First-principles data

Task: estimate the DFT (r2SCAN) result for LaAuO2 (#166) (at 8 GPa).
Answer: relative change in volume ΔV/V0 -6.427 %

Task: estimate the DFT (PBEsol) result for CaZnP (#12) (+3% uniaxial strain along [010]).
Answer: softest optical mode frequency at q = 0 (negative if unstable) 123.1 cm-1

Q: What does rev-vdW-DF2 give for WSTe (R3m) (-1.5% biaxial strain in the (0001) plane)?
A: The E_strained − E_unstrained is 6.782 meV per atom and the average in-plane stress (σxx + σyy)/2 (tensile > 0) is -3.314 GPa.

Task: estimate the DFT (LDA) result for TiV4W (#216).
Answer: average DOS within approximately ±0.2 eV of the Fermi level 1.556 states/eV per atom

Task: estimate the MACE-MPA-0+D3(BJ) (machine-learned potential) result for Nb2W2O11 (#166).
Answer: C11 121.3 GPa, C12 66.52 GPa, C13 25.37 GPa, C33 36.88 GPa and C44 3.36 GPa

Task: estimate the DFT (LDA) result for Al2InGa2As5 (#8).
Answer: calculated VBM–CBM gap 0.53 eV

Task: estimate the DFT (PBEsol) result for IrPtCu6 (#123).
Answer: calculated VBM–CBM gap 0.00 eV

Task: estimate the DFT (r2SCAN) result for CaGa2As2O7 (R32).
Answer: softest optical mode frequency at q = 0 (negative if unstable) 46.73 cm-1

Q: What does PET-OMAD-S (machine-learned potential) give for Ag4Zn2Si2Se5S3 (#1)?
A: The formation energy from the elements is -0.42 eV/atom.

Q: What does TPSS give for BaSn2Te3 (#164)?
A: The formation energy from the elements is -0.80 eV/atom.

Task: estimate the DFT (LDA) result for arsenopyrite-type IrN2 (+1.2% biaxial strain in the (010) plane).
Answer: calculated smallest valence-to-conduction band gap at the same k-point 0.905 eV

Task: estimate the PET-MAD-S 1.6+D3(BJ) (machine-learned potential) result for SrPdF6 (#148).
Answer: softest optical mode frequency at q = 0 (negative if unstable) 96.50 cm-1